First-principles data

| Formula | System | Method | Remark | Result |
|---|---|---|---|---|
| bare Pt(111) | ordered monolayer of the thiol C2H6S (R-SH → RS* + ½ H2, R = ethyl) | r2SCAN+rVV10 on rev-vdW-DF2 geometries | this kind of calculation missed its lab check | packing density with the lowest energy per molecule (out of 3.75, 4.28 and 5) 3.75 molecules/nm² |
| bare GaN(10-10) | ordered monolayer of the phosphonic acid C6H7O3P (R-PO(OH)2 → RPO3H* + H*, R = phenyl, H* on a surface anion) | r2SCAN+rVV10 on rev-vdW-DF2 geometries | this kind of calculation missed its lab check; at one density or more, protons moved, so the layer isn't quite the equation's product | packing density with the lowest energy per molecule (out of 2.43, 3.04 and 4.06) 3.04 molecules/nm² |
| pristine (10-10) face of AlN | ordered monolayer of the thiol C6H5F9S (R-SH → RS* + H*, R = 1H,1H,2H,2H-perfluorohexyl, H* on a surface anion) | r2SCAN+rVV10 on rev-vdW-DF2 geometries | this kind of calculation missed its lab check | packing density with the lowest energy per molecule (out of 2.16, 2.59 and 3.24) 2.16 molecules/nm² |